First-principles data

| Compound | Symmetry | Case | experiment | Method | Energy of formation [eV per atom] |
|---|---|---|---|---|---|
| Cu7O8 | R-3m | - | - | r2SCAN | -0.66 |
| bismuth(V) fluoride | I4/m | - | - | r²SCAN+rVV10 | -1.98 |
| NO2Br | Cmc21 | - | - | r²SCAN+rVV10 | -0.09 |
| Si6C8N3F15 | P-3 | - | - | r²SCAN+rVV10 | -2.21 |
| Ca2Ni3Ru3B4 | Imm2 | - | - | r2SCAN | -0.35 |
| Ta2CoC | P63/mmc | no spin | - | r2SCAN | -0.25 |
| ScCr2VS6 | R-3 | - | - | r²SCAN+rVV10 | -1.38 |
| Ce2Pd6Zn11 | R-3m | - | - | PBE | -0.47 |
| BaRu2O6 | P63/mcm | - | - | r2SCAN | -1.67 |
| Nb7B6C3 | Cmmm | - | - | PBE | -0.71 |
| AlCrF5 | Cmmm | - | - | r²SCAN+U | -3.30 |
| dipotassium dicarbonate | Imm2 | - | - | r2SCAN | -1.72 |
| ScMgGa | P4/nmm | - | - | r2SCAN | -0.39 |
| ScCrP | Pnma | ISPIN = 1 | - | r2SCAN | -0.90 |
| MoPt3 | Pmmn | - | - | r2SCAN | -0.30 |
| rubidium metaborate | R-3c | - | formation enthalpy -971 kJ/mol (298 K) | r2SCAN | -2.44 |
| Zr5CuSn3 | P63/mcm | - | - | r2SCAN | -0.59 |
| PbMgP2Se6 | R3 | - | - | r²SCAN+rVV10 | -0.54 |
| KMn6O12 | P-1 | - | - | r²SCAN+U | -1.88 |
| Ba2OsN4 | C2/m | - | - | PBE | -0.51 |
| Li2Ni3CuGe2 | R3m | - | - | r2SCAN | -0.28 |
| Y3NiIr2Sn3 | P-62m | ISPIN = 1 | - | r2SCAN | -0.84 |
| Sc2Ni3Si6 | Cmmm | - | - | PBE | -0.65 |
| glaserite-type rubidium lutetium double phosphate | - | - | - | r2SCAN | -2.78 |
| K3Ag(PO4)2 | C2/m | - | - | r2SCAN | -1.98 |
| Sr2FeO3Br | P4/nmm | - | - | r2SCAN | -2.53 |
| Gd6MgCoCu | Immm | - | - | r2SCAN | -0.06 |
| Na2MgSi | P63/mmc | - | - | r2SCAN | -0.09 |
| Y2Bi2Th3O12 | I4/mmm | - | - | r²SCAN+rVV10 | -3.37 |
| SrAuN | C2/m | - | - | r2SCAN | -0.60 |
| Rb5Sn2I3 | C2 | - | - | r²SCAN+rVV10 | -1.12 |
| SrCN3H3 | P63/m | - | - | PBE | -0.52 |